Within DFT-r2SCAN, hexagonal ZnGeN₂ (zinc germanium nitride) [P6₃/mmc] (remark: doubtful: the cell is unstable against strain in DFT) is found to have an elastic modulus C11 of 116.1 GPa, an elastic modulus C12 of 61.20 GPa, an elastic modulus C13 of 64.00 GPa, an elastic modulus C33 of 362.9 GPa and an elastic modulus C44 of -48.98 GPa.